DFT results

At the HSE06 on r2SCAN geometries level, a Ga atom (bonded to 4 O at 1.79 to 1.87 Å) in InGaZnO$_4$ (amorphous, low density, 5.53 g/cm³) (pristine, quenched model 3) (remark: such values missed their lab check; a learned potential made the glass) shows a ⁷¹Ga quadrupole coupling constant (C_Q) of -17.8 MHz.
According to HISS, oxygen vacancy with incorporated nitrogen near the interface between amorphous Al$_2$O$_3$ and the amorphous InGaZn$_4$O$_7$ beneath it (z = 0.1 Å into amorphous Al$_2$O$_3$, with z = 0 at interface 1) (remark: one site in one model; includes a wider rearrangement of the stack; the same calculation in HSE06 missed its lab check) has a Fermi level above the amorphous InGaZn$_4$O$_7$ VBM at which charge states +3 and +2 have equal formation energy of 1.05 eV, a Fermi level above the amorphous InGaZn$_4$O$_7$ VBM at which charge states +2 and +1 have equal formation energy of 2.17 eV and a Fermi level above the amorphous InGaZn$_4$O$_7$ VBM at which charge states +2 and -1 have equal formation energy of 2.10 eV.
At the ωB97M-V//r2SCAN+rVV10 level, the reaction Ca* + 2 F* + Hhfac(g) → Ca vacancy + CaF(hfac)(g) + HF(g) at a top Ca atom (originally bonded to 7 F) on CaF$_2$(111) surface (periodic surface cell, 1.52 nm² in area) (remark: r2SCAN+rVV10 missed its lab check on which materials etch) shows an overall reaction energy per atom removed of 5.76 eV.
According to PBE0-D3(BJ), the gas-phase reaction P(OiPr)3 → P(OH)(OiPr)2 + propene (remark: not checked against measurements) has an enthalpy of activation at 298 K (one step) of 229.4 kJ mol⁻¹ and a Δ‡S (one step, 298 K, 1 bar) of 11 J/(mol K).
At the transition-state theory on r2SCAN+rVV10 level, MoOCl4 adsorbed on a full inhibitor layer of (dimethylamino)trimethylsilane (bound by SiMe3(NMe2) + H* → SiC3H9* + C2H7N; 2.7 per nm²), less one molecule per cell, on amorphous Al$_2$O$_3$ surface bearing 7.2 OH groups per nm² (1.11 nm² of surface per supercell) (remark: not checked against measurements; one patch of a glass that a learned potential made; the slab has a lower form; with estimated vibrations) shows a k$_B$ T² d ln k$_{des}$/dT for molecular desorption at 400 °C of 0.69 eV, a log10(ν$_{des}$ / s⁻¹) for desorption of the intact molecule at 400 °C of 16.6, a lg(k$_{des}$/s⁻¹), molecular desorption, T = 250 °C of 9.9, a lg(k$_{des}$/s⁻¹), molecular desorption, T = 400 °C of 11.4 and a lg(k$_{des}$/s⁻¹), molecular desorption, T = 550 °C of 12.4.
According to B2GP-PLYP-D3(BJ)//ωB97X-D3(BJ), the gas-phase dissociative electron attachment e⁻ + SH(NMe2) → S(NMe2) + H⁻ (remark: not checked against measurements) has a thermodynamic threshold (T = 0 K) of 2.29 eV.
At the PBEsol level, polar orthorhombic (Pca21) ZrO$_2$ with Ti on 6.25% of the cation sites ((001) film, in-plane biaxial strain +1%, a single quasi-random Zr$_{30}$Ti$_2$O$_{64}$ configuration, best (lowest) unconstrained path found for reversing P in 32 f.u.) (remark: not checked against measurements; the path passes a structure below both polar states) shows a polarization reversal barrier of 10.2 meV per formula unit.
At the optB88-vdW//r2SCAN+rVV10 level, the reaction O-H* + Ta(NMe2)5 → O-Ta(NMe2)4* + HNMe2 (Ta(NMe2)5 = pentakis(dimethylamido)tantalum) at a full inhibitor layer of (dimethylamino)trimethylsilane (bound by SiMe3(NMe2) + H* → SiC3H9* + C2H7N; 2.8 per nm²) on amorphous SiO2 with 4.1 OH per nm² (1.45 nm² cell) (remark: not checked against measurements; a higher saddle may lie on the way; one patch of a glass that a learned potential made; the slab has a lower form) shows a transition-state level, with the zero of energy at the separated reactants of 2.22 eV, an E$_a$ from the adsorbed state of 3.16 eV and an inhibitor-induced shift in transition-state energy (inhibited minus uninhibited surface, each at its best site) of 3.68 eV.
At the ωB97M-V//ωB97X-D3(BJ) level, gaseous CoCl2(NHMe2) (name: dichloro(dimethylamine)cobalt) shows a Co 3d character of the excess-electron orbital in the fragmented anion of 68 %, a Co 4s character of the excess-electron orbital in the fragmented anion of 29 % and an RMS orbital radius r$_{rms}$ of the additional electron in the fragmented negative ion of 1.2 Å.
At the harmonic transition-state theory on r2SCAN+rVV10//rev-vdW-DF2 level, the dissociation of adsorbed HCO into adsorbed CH and O on CHC-precovered Rh(111) (4.0 CHC per nm²) (slab area 1.01 × 10⁻¹⁴ cm² per cell) (remark: the same calculation in rev-vdW-DF2 missed its lab check on clean surfaces' barriers; the surface itself rearranges; counts from the reactant's rearranged layer; the slab's lower magnetic state isn't used) shows a log10 k$_b$ (s⁻¹ per site, unit coverages) at 300 °C of -3.4.
At the rev-vdW-DF2//r2SCAN+rVV10 level, acetylacetone (enol) adsorbed on amorphous Si3N4 with 4.3 NH2 and 4.3 NH per nm² (adsorbed as the whole molecule, 0.86 per square nanometre) (remark: not checked against measurements; one small patch, and a learned potential made the glass; the surface is metastable, as it has a lower form) shows an adsorption energy (negative if bound) of -0.63 eV.
According to r2SCAN, an O atom (neighbours Zn at 2.00 Å (which has 5 O), Zn at 2.05 Å (4 O), In at 2.10 Å (5 O), In at 2.12 Å (5 O); H at 2.23 Å; 2.23 Å from the defect) at interstitial H (charge -1; as H on metal; nearest metals Ga at 1.6 Å, Zn at 1.9 Å, Zn at 2.3 Å, In at 3.0 Å and Zn at 3.2 Å) in a-In–Ga–Zn–O with cation ratio In:Ga:Zn = 1:1:2 (remark: such values missed their lab check; a learned potential made the glass; usually not the lowest form at this charge; includes a lasting rearrangement of the glass) has a NQCC C_Q for ¹⁷O of 3.18 MHz and a quadrupolar asymmetry of 0.32.
At the PBE0-D3(BJ)//ωB97X-D3(BJ) level, the gas-phase dissociative ionization e⁻ + RuCp(dmpd) → Ru(dmpd) + Cp⁺ + 2 e⁻ (dmpd: 2,4-dimethylpentadienyl) (remark: not checked against measurements) shows a thermodynamic threshold (T = 0 K) of 13.49 eV.
At the r2SCAN with HSE06 band edges level, a magnesium-on-titanium substitution in rutile TiO$_2$ (Δμ$_i$ = 0 for all elements, relative to the elemental phases) (remark: not checked against measurements) shows a formation energy (E$_F$ = E$_g$/2) of 3.28 eV and a defect charge state q (E$_F$ at midgap) of -2 e.
According to r2SCAN, an oxygen-site vacancy in monoclinic Ga$_2$O$_3$ (at the O site with 3 Ga neighbors (average distance 1.91 Å), spin moment 1 μB in the +1 charge state and 0 μB in the 0 charge state, with the 0 charge state in a metastable structure) (remark: one charge is never the lowest (negative U); such values missed their lab check) has a relaxation energy in charge state +1, from the equilibrium geometry of charge state 0 of 1.24 eV, a Huang–Rhys factor on the q = +1 potential energy surface, starting from the q = 0 structure of 45, an energy of the effective phonon mode at charge +1, 1D configuration coordinate for the +1/0 transition of 23 meV, a relaxation energy in charge state 0, from the equilibrium geometry of charge state +1 of 1.09 eV, a Huang–Rhys factor on the q = 0 potential energy surface, starting from the q = +1 structure of 37 and an energy of the effective phonon mode at charge 0, 1D configuration coordinate for the +1/0 transition of 24 meV.
According to r2SCAN+rVV10, an O dangling bond backed by one Hf near the amorphous HfO$_2$/monolayer WSe$_2$ interface (1.2 Å into the amorphous HfO2 from interface 1, total charge 0, reaction: O-H + H′2 → O-H′ + HH′) (remark: one path at one site in one model; not checked against measurements) has a reaction energy of 0.00 eV.